SnGe3HfSiN8 [Pm]; DFT-PBE; average nearest-neighbor distance around Si (CN = 4): 1.788 angstrom; average nearest-neighbor distance around Hf (CN = 4): 2.002 angstrom
In3Al3P3Sb2As [P31m], (10-10) surface, 12.6 Å film; B3LYP; ionization potential (IP): 5.1 eV
GaAlO3 [R3c], Al_{Ga}^×, supercell size: 40 atoms, reference: pure elements; PET-OMat-S+D3(BJ) (machine-learned potential); formation energy: -3.0 eV
YLuTaNbO8 [P2]; DFT-PBE; hole effective mass (harmonic mean over directions): 1.890 m0; alloy formation enthalpy from the P2 parent compounds Lu2TaNbO8 and Y2TaNbO8: 0.460 meV per atom